DFT results

r²SCAN run on amorphous InGaZnO_x (In/Ga/Zn molar ratio 1/3/2), Ga atom (bonded to 4 O; 3.06 Å from the defect) at interstitial H (charge -1; as H on metal; nearest metals Zn at 1.8 Å, In at 2.0 Å, Zn at 2.0 Å, Ga at 3.1 Å and Zn at 3.6 Å) (remark: such values missed their lab check; a learned potential made the glass; usually not the lowest form at this charge; includes a lasting rearrangement of the glass; the sign means little, as η is near 1) finished: ⁷¹Ga quadrupole coupling constant (C_Q) = 8.3 MHz, quadrupolar asymmetry parameter η_Q = 0.94
DD-PBE0 on HSE06 geometries run on tetragonal SrTiO₃ (I4/mcm, no. 140), Cr(Ti), charge 0, spin 1, about C1 symmetry, nucleus: O with 1 Ti at 1.89 Å, 1 Cr at 2.01 Å and 2 Sr at 2.65 to 2.67 Å, 2.01 Å from the atom with the most spin (remark: some of the distortion may be the host's own) finished: ¹⁷O isotropic hyperfine coupling constant = 1.62 MHz, anisotropic ¹⁷O hyperfine coupling constant b (A∥ = a + 2b) = -1.46 MHz, e²qQ/h for ¹⁷O = -2.21 MHz, N↑ − N↓ in the atom's Voronoi cell = 0.002 electrons
PBEsol ΔSCF on r2SCAN+rVV10 geometries run on β-Si₃N₄(0001) slab terminated by 6.0 NH₂ and 6.0 NH per square nanometer of surface, Ti atom (in a molecule with no bond to the surface; bonded to 4 N) of intact adsorbed Ti(NMe2)4, coverage = 0.67/nm2 (remark: not checked against measurements; less sure for a transition metal in a compound) finished: core-level Ti 2p3/2 binding-energy shift (relative to Ti bonded to 4 N in gaseous Ti(NMe2)4) = -0.61 eV
HSE06-D3(BJ)//r2SCAN+rVV10 run on (110) surface of α-PdCl₂, reaction Pd(CH3CN)2* + 2 Cl* → Pd vacancy + PdCl2(CH3CN)2(g) at a top Pd atom (originally bonded to 4 Cl), 1.55 nm^2 surface supercell (remark: not checked against measurements; a state may be metastable) finished: desorption energy of the etching product = 3.39 eV